First-principles data

We ran MACE-MPA-0 (machine-learned potential) on tetragonal AlCaBa2 in P4mm and found that its bulk modulus is 15 GPa.

When orthorhombic Pd4Ca2SiGeP2 in Amm2 is calculated with r2SCAN, the bulk modulus is 114 GPa.